DFT results

tetragonal Ca₂TeSe [P4/mmm]
functional: LDA
compression modulus: 50 GPa

fcc Ag, (001) facet, film 10.4 angstroms in thickness
functional: PBE
surface energy γ: 0.79 J/m²
measured: Ag (Fm-3m): mean surface energy 1.14 J/m²

cubic Pd [Fm-3m], (001) facet, film 5.9 angstroms in thickness
functional: PBE
remark: doubtful: it includes the strain energy of another functional's geometry
surface energy γ: 1.55 J/m²
measured: Pd (fcc, Fm-3m): mean surface energy 2.1 J/m²

Mg2STe [P3m1], (11-20) surface, 10.7 Å film
functional: HSE06
E_vac − E_VBM: 6.19 eV

orthorhombic BiSeI [Pnma], point defect S_I, on 1 of 8 sublattice sites
functional: rev-vdW-DF2
cell spin magnetic moment: 0.997 μB
maximum local spin moment: 0.320 μB

rhombohedral SnGe₃Si₄C₈ [R3m]
functional: PBEsol
directional harmonic mean hole mass ⟨1/m_h*⟩⁻¹: 0.458 m0
formation energy referenced to the R3m phases of SnSiC₂ and GeSiC₂: 15.47 meV per atom

InGa2Al3As6 [Cm], (010) surface, 6.1 Å film
functional: PBEsol
E_vac − E_VBM: 5.27 eV

alpha-CsCl, (110) facet, film 17.2 angstroms in thickness
functional: PBEsol
⟨d_NN⟩: 3.483 Å
film thickness (nucleus to nucleus): 14.27 Å
shortest nearest-neighbor distance: 3.464 Å

tetragonal Sc₃Pb [I4/mmm]
functional: PET-MAD-S 1.6 (machine-learned potential)
ΔE_f: -0.36 eV/atom

Ga2CO [R3m]
functional: PBEsol
compression modulus: 144 GPa

hexagonal Cu₂AlSn [P-6m2], point defect Cu_Al⁰, calculated in a cell of 32 atoms
functional: LDA
density of states within about 0.4 eV of the Fermi energy: 0.363 states/eV per atom

monoclinic MgZnO₂ [Cm], point defect V_Zn⁰ (site 2 of 3), 36-atom supercell, referenced to the pure elements
functional: MACE-MPA-0 (machine-learned potential)
formation energy: 4.07 eV